{"formula": "WC-type tantalum nitride", "case": "-3.6% (101̄0) biaxial strain", "xc": "revTPSS", "density of states within about 0.2 eV of the Fermi level [states/eV per atom]": 0.041}
{"formula": "tetragonal CoPtNi₂Si₄", "sg": "I4mm, no. 107", "case": "-2.4% (001) biaxial strain", "xc": "DFT-HSE06", "density of states within about 0.2 eV of the Fermi level [states/eV per atom]": 0.184, "energy relative to the unstrained cell [meV/atom]": 14.87, "mean in-plane stress, positive in tension [GPa]": -8.821}
{"formula": "triclinic CuClI", "sg": "P1̄, no. 2", "case": "uniaxial strain ∥ [100]: +0.75%", "xc": "r²SCAN+D3(BJ)", "density of states within about 0.2 eV of the Fermi level [states/eV per atom]": 0.556, "energy relative to the unstrained cell [meV/atom]": -0.002, "uniaxial stress, positive in tension [GPa]": 0.090}
{"formula": "tetragonal PbSnSe₃", "sg": "P4/mbm, no. 127", "xc": "DFT-PBEsol", "density of states within about 0.2 eV of the Fermi level [states/eV per atom]": 0.312}
{"formula": "zeta′-Au₅Sn", "case": "-3% (0001) biaxial strain", "xc": "DFT-r2SCAN", "remark": "doubtful: the k-mesh, or the interpolation on it, may be too coarse", "density of states within about 0.2 eV of the Fermi level [states/eV per atom]": 0.284, "energy relative to the unstrained cell [meV/atom]": 20.14}
{"formula": "orthorhombic YGe₃", "sg": "Cmcm, no. 63", "case": "+2% (100) biaxial strain", "xc": "DFT (LDA)", "density of states within about 0.2 eV of the Fermi level [states/eV per atom]": 0.340}
{"formula": "orthorhombic Ba₃Cu", "sg": "Cmmm, no. 65", "case": "cell parameters taken from Ba₃Ni", "xc": "r²SCAN+rVV10", "density of states within about 0.2 eV of the Fermi level [states/eV per atom]": 1.327, "mean Fermi velocity [10⁵ m/s]": 2.333}
{"formula": "trigonal HfPtVS₆", "sg": "P312, no. 149", "xc": "rev-vdW-DF2", "density of states within about 0.2 eV of the Fermi level [states/eV per atom]": 0.416, "spin polarisation near the Fermi level [%]": 99.84, "largest spin moment on one atom [μB]": 1.076}
{"formula": "tetragonal Ca₃CuN₂O", "sg": "P4/mmm, no. 123", "case": "uniaxial strain ∥ [001]: +1%", "xc": "DFT-r2SCAN", "density of states within about 0.2 eV of the Fermi level [states/eV per atom]": 0.541, "energy relative to the unstrained cell [meV/atom]": 0.989, "uniaxial stress, positive in tension [GPa]": 2.109}
{"formula": "cubic Nb₃Ru", "sg": "Pm3̄n, no. 223", "case": "uniaxial strain ∥ [111]: -0.5%", "xc": "DFT-HSE06", "density of states within about 0.2 eV of the Fermi level [states/eV per atom]": 0.555, "energy relative to the unstrained cell [meV/atom]": 0.163, "uniaxial stress, positive in tension [GPa]": -0.598}
{"formula": "CaCu4In", "sg": "F-43m", "xc": "DFT-r2SCAN", "density of states within about 0.2 eV of the Fermi level [states/eV per atom]": 0.432}
{"formula": "UIr3B2", "sg": "P6/mmm", "case": "+1.5% uniaxial strain along [0001], other dimensions held", "xc": "DFT-r2SCAN", "density of states within about 0.2 eV of the Fermi level [states/eV per atom]": 0.455, "spin polarisation near the Fermi level [%]": 48.89, "largest spin moment on one atom [μB]": 2.112, "energy relative to the unstrained cell [meV/atom]": 3.578, "uniaxial stress, positive in tension [GPa]": 5.863}
{"formula": "Co4Pd", "sg": "I4/mmm", "case": "-0.75% biaxial strain in the (100) plane", "xc": "DFT-PBEsol", "density of states within about 0.2 eV of the Fermi level [states/eV per atom]": 1.059, "spin polarisation near the Fermi level [%]": -70.31, "largest spin moment on one atom [μB]": 1.805, "energy relative to the unstrained cell [meV/atom]": 1.590, "mean in-plane stress, positive in tension [GPa]": -3.242}
{"formula": "Sc4AsTe4", "sg": "C2/m", "xc": "DFT-r2SCAN", "density of states within about 0.2 eV of the Fermi level [states/eV per atom]": 0.334, "shear modulus (Hill average) [GPa]": 37.33, "Young's modulus (Hill average) [GPa]": 90.33, "Poisson's ratio (Hill average)": 0.210, "longitudinal speed of sound in a polycrystal [km/s]": 4.374, "transverse speed of sound in a polycrystal [km/s]": 2.650}
{"formula": "trigonal Zr₄Mo₂C₃", "sg": "P3m1, no. 156", "xc": "SCAN", "density of states within about 0.2 eV of the Fermi level [states/eV per atom]": 0.943}
{"formula": "orthorhombic Ag₅Al₄", "sg": "Immm, no. 71", "xc": "DFT-r2SCAN", "density of states within about 0.2 eV of the Fermi level [states/eV per atom]": 0.322}
{"formula": "PdPbI6", "sg": "R-3m", "xc": "DFT-HSE06", "density of states within about 0.2 eV of the Fermi level [states/eV per atom]": 0.162}
{"formula": "orthorhombic BaSr₂RhO₅", "sg": "Immm, no. 71", "xc": "DFT (LDA)", "remark": "doubtful: the average over energy may be far from the value at the Fermi level itself, and can even change the other way", "density of states within about 0.2 eV of the Fermi level [states/eV per atom]": 0.449}
{"formula": "orthorhombic Ca₄AgSnN₂", "sg": "Amm2, no. 38", "xc": "DFT-r2SCAN", "density of states within about 0.2 eV of the Fermi level [states/eV per atom]": 0.242}
{"formula": "trigonal GaAl₃AsSb₃", "sg": "P3m1, no. 156", "case": "+1% (101̄0) biaxial strain", "xc": "DFT (LDA)", "remark": "doubtful: the k-mesh, or the interpolation on it, may be too coarse", "density of states within about 0.2 eV of the Fermi level [states/eV per atom]": 0.036}
{"formula": "cubic tellurium", "sg": "Pm3̄m, no. 221", "xc": "vdW-DF3-opt2", "density of states within about 0.2 eV of the Fermi level [states/eV per atom]": 0.560, "mean Fermi velocity [10⁵ m/s]": 15.90}
{"formula": "monoclinic Nb₂TaMo₆", "sg": "C2/m, no. 12", "case": "uniaxial strain ∥ [100]: -4.5%", "xc": "r²SCAN-L", "density of states within about 0.2 eV of the Fermi level [states/eV per atom]": 0.525}
{"formula": "tetragonal ReCoIn", "sg": "I4mm, no. 107", "case": "cell parameters taken from MnCoIn", "xc": "DFT-HSE06", "density of states within about 0.2 eV of the Fermi level [states/eV per atom]": 0.779, "mean Fermi velocity [10⁵ m/s]": 3.478}
{"formula": "tetragonal ZrPd₅Ga", "sg": "P4/mmm, no. 123", "xc": "DFT-PBEsol", "density of states within about 0.2 eV of the Fermi level [states/eV per atom]": 0.175, "shear modulus (Hill average) [GPa]": 73.67, "Young's modulus (Hill average) [GPa]": 193.9, "elastic constant C11 [GPa]": 252.8, "elastic constant C12 [GPa]": 140.2, "elastic constant C13 [GPa]": 136.4}
{"formula": "tetragonal Co₃Pd₅", "sg": "P4/mmm, no. 123", "case": "+1.5% (001) biaxial strain", "xc": "DFT-HSE06", "density of states within about 0.2 eV of the Fermi level [states/eV per atom]": 0.328, "spin polarisation near the Fermi level [%]": -40.95, "largest spin moment on one atom [μB]": 2.445}
{"formula": "YRu3AlBi", "sg": "P-6m2", "xc": "revTPSS", "density of states within about 0.2 eV of the Fermi level [states/eV per atom]": 0.937, "spin polarisation near the Fermi level [%]": -9.43, "largest spin moment on one atom [μB]": 0.262}
{"formula": "Ni5S", "sg": "C2/m", "xc": "mBEEF", "remark": "doubtful: the cells may be in different spin or electronic states, so their differences needn't come from the stated change", "density of states within about 0.2 eV of the Fermi level [states/eV per atom]": 1.051}
{"formula": "tetragonal TaMn₂Ga", "sg": "P4/mmm, no. 123", "case": "+1.2% (001) biaxial strain", "xc": "PBEsol+SOC", "density of states within about 0.2 eV of the Fermi level [states/eV per atom]": 0.697, "largest spin moment on one atom [μB]": 1.208, "largest orbital moment on one atom, in size [μB]": 0.038}
{"formula": "TiSnS2Se2", "sg": "C2/m", "xc": "DFT-HSE06", "density of states within about 0.2 eV of the Fermi level [states/eV per atom]": 0.114}
{"formula": "hexagonal Nb₄Au₃", "sg": "P6/mmm, no. 191", "xc": "SCAN+rVV10", "density of states within about 0.2 eV of the Fermi level [states/eV per atom]": 0.873}
{"formula": "Sc4AsTeSeS", "sg": "P2/m", "xc": "DFT-PBEsol", "remark": "doubtful", "density of states within about 0.2 eV of the Fermi level [states/eV per atom]": 0.478}
{"formula": "monoclinic Lu₄AsSb₂Bi", "sg": "P2/m, no. 10", "xc": "DFT-r2SCAN", "density of states within about 0.2 eV of the Fermi level [states/eV per atom]": 0.112}